amorphous multicomponent oxide with In, Ga and Zn cations in a mole ratio of 10:1:1, O atom (bonded to 2 In and 1 Ga; 2.02 Å from the defect) at interstitial H (charge -1; as a hydroxyl; nearest metals Ga at 2.7 Å, Zn at 2.7 Å, In at 2.8 Å, In at 3.0 Å and In at 3.2 Å)
functional: r²SCAN
remark: not checked against measurements; a learned potential made the glass; it may ionize in a larger cell; metals trap two of the electrons, and in HSE06 such forms are almost never as stable as charge +1; includes a lasting rearrangement of the glass; without the cell's charged background, about 0.2 eV higher per unit of positive charge; with the core hole its sign may differ
ΔE_B(O 1s, initial state) with respect to the pristine-film O average: -0.09 eV
change in the atom's initial-state O 1s binding energy on introducing the defect: 0.23 eV

amorphous Ga-Zn-O with Ga:Zn = 1:5, O atom (bonded to 4 Zn; 2.87 Å from the defect) at an O vacancy holding one H (charge -1; as H on metal; the missing O was bonded to 2 Ga and 1 Zn; nearest metals Ga at 1.6 Å, Zn at 2.0 Å, Ga at 2.9 Å, Zn at 3.0 Å and Zn at 3.3 Å)
functional: r²SCAN
remark: not checked against measurements; a learned potential made the glass; metals trap two of the electrons, and in HSE06 such forms are almost never as stable as charge +1; without the cell's charged background, about 0.2 eV higher per unit of positive charge; with the core hole its sign may differ
ΔE_B(O 1s, initial state) with respect to the pristine-film O average: 0.23 eV
change in the atom's initial-state O 1s binding energy on introducing the defect: 0.09 eV

amorphous multicomponent oxide with In, Ga and Zn cations in a mole ratio of 2:3:1, O atom (bonded to 3 In; 3.77 Å from the defect) at interstitial H (charge +1; as a hydroxyl; nearest metals Ga at 2.4 Å, Ga at 2.5 Å, Ga at 2.6 Å, In at 2.8 Å and Zn at 2.8 Å)
functional: r²SCAN
remark: not checked against measurements; a learned potential made the glass; without the cell's charged background, about 0.2 eV higher per unit of positive charge; with the core hole its sign may differ
ΔE_B(O 1s, initial state) with respect to the pristine-film O average: 0.16 eV
change in the atom's initial-state O 1s binding energy on introducing the defect: 0.07 eV

amorphous Ga-Zn-O with Ga:Zn = 2:1, O atom (of a hydroxyl; neighbours Ga at 1.92 Å (which has 4 O), Zn at 2.04 Å (4 O), Zn at 2.43 Å (5 O); H at 0.992 Å; 0.99 Å from the defect) at interstitial H (charge -1; as a hydroxyl; nearest metals Zn at 2.3 Å, Ga at 2.4 Å, Ga at 2.5 Å, Ga at 2.7 Å and Ga at 2.8 Å)
functional: r²SCAN
remark: not checked against measurements; a learned potential made the glass; metals trap two of the electrons; includes a lasting rearrangement of the glass; without the cell's charged background, about 0.2 eV higher per unit of positive charge; with the core hole its sign may differ
ΔE_B(O 1s, initial state) with respect to the pristine-film O average: 0.69 eV
change in the atom's initial-state O 1s binding energy on introducing the defect: 0.84 eV